DFT results

r2SCAN on HSE06 geometries gives a Si–Si defect pair (Si$_{\mathrm{Al}}$–Si$_{\mathrm{Al}}$) in θ-Al$_2$O$_3$ [C2/m] (charge -1, spin 1/2, on the Al site with 4 O at a mean 1.77 Å and the Al site with 6 O at a mean 1.93 Å, about Cs symmetry, nucleus: O with 4 Al at 1.82 to 2.00 Å, 3.71 Å from the atom with the most spin, mean of 2 alike) (remark: this charge is never the stable one; in a test radical the isotropic part was over 25% off the all-electron value) an isotropic hyperfine parameter a for ¹⁷O of -33.8 MHz and a ¹⁷O anisotropic HFCC A$_{aniso}$ (A∥ = A$_{iso}$ + 2A_aniso) of -3.59 MHz.